DFT results

Calculations on Al on Hf's site next to Ta on Hf's site in HfO2 (Pca21) (charge -1, spin 1/2, about C1 symmetry, nucleus: Hf with 7 O at 2.03 to 2.29 Å, 3.46 Å from the atom with the most spin) with HSE06 hybrid DFT (remark: hardly checked against measurements for such a metal; the electron may be partly the host's own; the isotropic part lacks core polarization) yield a principal component of A(¹⁷⁷Hf) with the smallest absolute value of 8.44 MHz, an intermediate-magnitude principal value of the ¹⁷⁷Hf hyperfine tensor of 9.01 MHz and a ¹⁷⁷Hf principal hyperfine coupling constant (largest in magnitude) of 9.76 MHz.